First-principles data

At the PET-MAD-S 1.6 (machine-learned potential) level, rocksalt strontium sulfide (Fm$\bar{3}$m) (+1% uniaxial strain along [001]) shows a frequency of the lowest Γ-point optical mode (negative values denote imaginary frequencies) of 174.2 cm⁻¹. According to PET-OMat-S (machine-learned potential), cubic Al$_2$Ti (Fm$\bar{3}$m) (on the lattice of PtAl2) has a frequency of the lowest Γ-point optical mode (negative values denote imaginary frequencies) of 291.7 cm⁻¹. At the SevenNet-0 (machine-learned potential) level, PbGeO4 (Cmmm) shows a frequency of the lowest Γ-point optical mode (negative values denote imaginary frequencies) of 108.2 cm⁻¹. According to DFT-LDA, tetragonal Pd$_2$SrAs$_2$ (I4/mmm) (at 2 GPa) has a frequency of the lowest Γ-point optical mode (negative values denote imaginary frequencies) of 37.86 cm⁻¹. At the PET-MAD-S 1.6 (machine-learned potential) level, cubic Ag$_2$ScAu (Fm$\bar{3}$m) (on the lattice of AuScZn2) shows a frequency of the lowest Γ-point optical mode (negative values denote imaginary frequencies) of 144.5 cm⁻¹. At the GGA-PBE level, rutile hafnium oxide (+3% biaxial strain in the (001) plane, other dimensions held) shows a frequency of the lowest Γ-point optical mode (negative values denote imaginary frequencies) of 90.01 cm⁻¹. According to SevenNet-0+D3(BJ) (machine-learned potential), triclinic Pt$_2$ZnCdF$_{12}$ (P$\bar{1}$) has a frequency of the lowest Γ-point optical mode (negative values denote imaginary frequencies) of 66.56 cm⁻¹. According to GGA-PBEsol, alpha-quartz silica (P3$_1$21) has a frequency of the lowest Γ-point optical mode (negative values denote imaginary frequencies) of 120.6 cm⁻¹, a mean electronic dielectric constant ε$_∞$ of 2.480, a directionally averaged long-wavelength refractive index of 1.575 and a linear birefringence (e-ray index minus o-ray index) of 0.009. Measurements on it find an electronic permittivity of 2.4 (α-quartz), a refractive index of 1.544 (quartz, at 589 nm, birefringent) and a size of the birefringence of 0.009 (quartz (amethyst), single crystal). According to PET-MAD-S 1.6 (machine-learned potential), hexagonal TaN (tantalum nitride) (P6$_3$/mmc) has a frequency of the lowest Γ-point optical mode (negative values denote imaginary frequencies) of 126.8 cm⁻¹. According to SevenNet-l3i5 (machine-learned potential), monoclinic TaTiHf$_2$O$_8$ (P2/m) has a frequency of the lowest Γ-point optical mode (negative values denote imaginary frequencies) of 72.08 cm⁻¹. At the Stillinger-Weber (force field) level, orthorhombic Cd$_6$S$_3$SeTe$_2$ (Pmm2) shows a frequency of the lowest Γ-point optical mode (negative values denote imaginary frequencies) of 42.79 cm⁻¹. According to DFT-LDA, Ga3AlN3Sb (Pmm2) has a frequency of the lowest Γ-point optical mode (negative values denote imaginary frequencies) of 42.09 cm⁻¹. According to PET-OMat-S (machine-learned potential), anatase (titanium dioxide) (+1.5% shear strain between [100] and [001]) has a frequency of the lowest Γ-point optical mode (negative values denote imaginary frequencies) of 100.7 cm⁻¹. According to GGA-PBEsol, Na2MgZnAs2 (P-4m2) has a frequency of the lowest Γ-point optical mode (negative values denote imaginary frequencies) of 98.69 cm⁻¹. According to DFT-LDA, a 2D sheet of GeBiSbTe₄ has a frequency of the lowest Γ-point optical mode (negative values denote imaginary frequencies) of 34.75 cm⁻¹. At the GFN1-xTB (tight binding) level, orthorhombic SiSn (Pmma) (-2.4% biaxial strain in the (001) plane, other dimensions held) shows a frequency of the lowest Γ-point optical mode (negative values denote imaginary frequencies) of -54.62 cm⁻¹. At the MACE-MPA-0+D3(BJ) (machine-learned potential) level, orthorhombic Ga$_2$AlN$_3$ (Imm2) shows a frequency of the lowest Γ-point optical mode (negative values denote imaginary frequencies) of 160.1 cm⁻¹. According to DFT-LDA, rhombohedral ZnHgSe$_2$ (R3m) has a frequency of the lowest Γ-point optical mode (negative values denote imaginary frequencies) of 30.65 cm⁻¹. At the GGA-PBE level, a sheet of WSe2 (+4% biaxial strain in its plane) shows a frequency of the lowest Γ-point optical mode (negative values denote imaginary frequencies) of 162.4 cm⁻¹. At the GGA-PBE level, hexagonal SnGe (P6$_3$mc) shows a frequency of the lowest Γ-point optical mode (negative values denote imaginary frequencies) of 34.83 cm⁻¹. At the PET-OMat-S (machine-learned potential) level, hexagonal-diamond Ge (P63/mmc) (+2.4% biaxial strain in the (10-10) plane) shows a frequency of the lowest Γ-point optical mode (negative values denote imaginary frequencies) of 53.23 cm⁻¹. According to PET-MAD-S 1.6 (machine-learned potential), tetragonal WTeS$_6$ (P4/mmm) has a frequency of the lowest Γ-point optical mode (negative values denote imaginary frequencies) of -149.4 cm⁻¹. At the MACE-MPA-0 (machine-learned potential) level, LaLu2TiO6 (P3m1) shows a frequency of the lowest Γ-point optical mode (negative values denote imaginary frequencies) of -50.28 cm⁻¹. At the GFN1-xTB (tight binding) level, a 2D sheet of BP (boron phosphide) shows a frequency of the lowest Γ-point optical mode (negative values denote imaginary frequencies) of -232.3 cm⁻¹.